Simulation summary

Within GGA-PBE, Cs2Ag2I3Cl3 (Fmm2) (remark: doubtful) is found to have a ⟨dNN⟩ of 2.802 Å and a cell parameter along the c axis of 11.30 Å. Within PBE+D3(BJ), a two-dimensional (2D) nanosheet of Sn2GeS2Se4 (Cm) (1-layer slab) is found to have a ⟨dNN⟩ of 2.582 Å, a z_max − z_min of the atomic positions of 3.212 Å, an a-axis length of 3.699 Å and a b-axis lattice constant of 19.20 Å.